Computed values

With r²SCAN+rVV10, we obtain for the reaction Zr-O + H2O → Zr-OH + H-O of one molecule with one Zr-O bond in amorphous-phase ZrSiO4 (at one 2.07 Å bond picked for a low transition state, with the attacked Zr bonded to 5 O, and the leaving O to 3 Zr at angles of 99° and 155° to the bond, in the product) (remark: a learned potential made the glass; other bonds change too; the attacked bond doesn't fully break) an interatomic distance from the attacked Zr center to the leaving-group O of 2.22 Å, a Zr···O separation of the attacked centre and the guest molecule's O of 2.20 Å, a separation between the incoming molecule's O and the transferred H of 2.07 Å and a distance between the leaving-group oxygen and the transferring hydrogen of 0.98 Å.

With r²SCAN+rVV10, we obtain for the reaction Zr-O + HF → Zr-F + H-O of one molecule with one Zr-O bond in amorphous-phase Zr2Al2O7 (at one 2.22 Å bond picked for a low product, with the attacked Zr bonded to 7 O, and the leaving O to 3 Zr at angles of 87° and 104° to the bond, in the product) (remark: a learned potential made the glass; other bonds change too; the molecule splits at another bond first) an interatomic distance from the attacked Zr center to the leaving-group O of 3.72 Å, a Zr···F separation of the attacked centre and the guest molecule's F of 2.37 Å, a separation between the incoming molecule's F and the transferred H of 2.90 Å and a distance between the leaving-group oxygen and the transferring hydrogen of 0.99 Å.